DFT results

the reaction chd* → cyclo[CH2CHCHCHCHCH]* + H* on Ir(111) precovered with 1.9 (MeCp) per nm², 1.61 nm² cell, chd: 1,3-cyclohexadiene; r²SCAN+rVV10//rev-vdW-DF2 (remark: the same calculation in rev-vdW-DF2 missed its lab check on clean surfaces' barriers; the clean surface's cell may differ in width); E_TS(covered) − E_TS(clean), both relative to the gas phase 0.60 eV
step HCOOH* → HCOO* + H* on hfac-precovered Rh(111) (1.3 hfac/nm²), 1.57 nm² cell, hfac: hexafluoroacetylacetonate; r²SCAN+rVV10//rev-vdW-DF2 (remark: the same calculation in rev-vdW-DF2 missed its lab check on clean surfaces' barriers; the slab's lower magnetic state isn't used; the clean surface's value is doubtful; the clean surface's cell may differ in width); E_TS(covered) − E_TS(clean), both relative to the gas phase -0.12 eV
the reaction CH3OH* → CH3* + OH* on Mo(321) precovered with 1.8 acac per nm², 1.67 nm² cell, acac: acetylacetonate; rev-vdW-DF2 (remark: this method missed its lab check on clean surfaces' barriers; the layer has a lower arrangement that the search missed; the program warned about an electronic state; the clean surface's cell may differ in width); E_TS(covered) − E_TS(clean), both relative to the gas phase 0.01 eV
the reaction Ru(PhEt)(chd)* → Ru(chd)* + PhEt* on Ru(10-15) precovered with 1.2 PhEt per nm², 1.69 nm² cell, PhEt: ethylbenzene, chd: 1,3-cyclohexadiene; rev-vdW-DF2 (remark: this method missed its lab check on clean surfaces' barriers; the saddle has no imaginary mode on a rigid slab; the clean surface's value is doubtful); E_TS(covered) − E_TS(clean), both relative to the gas phase 0.63 eV